Computed values

AgAu₁₂Mg₃ in P4/mmm, #123 by r2SCAN => electrons per atom (filled shells, Ag 4d) 9.9, band centre from the Fermi level (filled shells, Ag 4d) -4.58 eV, electrons per atom (filled shells, Au 5d) 9.8, band centre from the Fermi level (filled shells, Au 5d) -4.70 eV
TeZn in P6₄22, #181 by r2SCAN+rVV10 => bulk over shear modulus 1.83, longitudinal sound speed 3.97 km/s, transverse sound speed 2.23 km/s, mean sound speed 2.48 km/s, Debye temperature 251 K, minimum lattice thermal conductivity 0.54 W/(m K); vs measured: TeZn (F-43m): longitudinal speed of sound = 3.8 km/s (298 K); TeZn (cubic, F-43m): Debye temperature = 225 K (single crystal)
Mg2PdAg in P4/mmm by r2SCAN => shear modulus 31.7 GPa, Young's modulus 84.6 GPa, Poisson ratio 0.34, density 6.49 g/cm³, hydrostatic bulk modulus 86.2 GPa, universal anisotropy index 3.1
CuNi₃ in P6̄m2, #187 by r2SCAN => colour CIELAB (L*) 87, colour CIELAB (a*) 1, colour CIELAB (b*) 3, colour CIELAB (C*) 3
Ge₂SrZn₂ in I4/mmm, #139 by r2SCAN => plasma frequency 6.84 eV, rms Fermi velocity 11.2 ×10⁵ m/s, resistivity times mean free path 12.5 ×10⁻¹⁶ Ω m², lowest plasma frequency 4.42 eV, highest plasma frequency 7.77 eV, resistivity times mean free path along best axis 10.2 ×10⁻¹⁶ Ω m²
Ba₂Bi₄In₂Sn in C2/m, #12 by HSE06 => calculated band gap with spin-orbit coupling 0.00 eV
FeMnV₆ in P4/mmm, #123 by r2SCAN => states at the Fermi level 0.78 per eV per atom
MnNbTi₂ in P4/mmm, #123 by r2SCAN => plasma frequency 4.97 eV, rms Fermi velocity 4.40 ×10⁵ m/s, resistivity times mean free path 9.31 ×10⁻¹⁶ Ω m², lowest plasma frequency 3.73 eV, highest plasma frequency 5.48 eV, resistivity times mean free path along best axis 7.60 ×10⁻¹⁶ Ω m²
LaRhIr in Imma by r2SCAN => plasma frequency 3.10 eV, rms Fermi velocity 4.23 ×10⁵ m/s, resistivity times mean free path 22.5 ×10⁻¹⁶ Ω m², lowest plasma frequency 3.05 eV, highest plasma frequency 3.19 eV, resistivity times mean free path along best axis 21.7 ×10⁻¹⁶ Ω m²
Cl₄Li₂Pt in P4/mmm, #123 by r2SCAN => hole mass (in the ab plane) 16 m_e, hole mass (along c) 0.34 m_e
Sn₃Sr₃Zn in C2/m, #12 by r2SCAN => mean Bader basin volume (Sr) 22.0 Å³, mean Bader basin volume (Zn) 23.3 Å³, mean Bader basin volume (Sn) 43.1 Å³
Ca₂Ga₃MgZn₄ in P4̄m2, #115 by r2SCAN => nearest neighbours (Zn–Ga) 2.46 Å, nearest neighbours (Mg–Zn) 2.64 Å, nearest neighbours (Ca–Ga) 3.20 Å
AuIr₂La₆Rh in R3, #146 by r2SCAN => formation energy -0.70 eV per atom
Cu₄LaSi₃ in P4/mmm, #123 by r2SCAN => electrons per atom (filled shells, La 5d) 2.5, band centre from the Fermi level (filled shells, La 5d) -2.80 eV, electrons per atom (filled shells, La 4f) 0.2, band centre from the Fermi level (filled shells, La 4f) -2.13 eV, electrons per atom (filled shells, Cu 3d) 9.7, band centre from the Fermi level (filled shells, Cu 3d) -3.40 eV
CMnSr in P4/nmm, #129 by r2SCAN+rVV10 => states at the Fermi level per eV per atom of its element (Sr 4d) 0.21, states at the Fermi level per eV per atom of its element (Mn 3d) 0.39, states at the Fermi level per eV per atom of its element (C 2p) 0.068
CuZnZr₄ in P4/mcc, #124 by r2SCAN => electrons outside the atoms per formula unit 0.09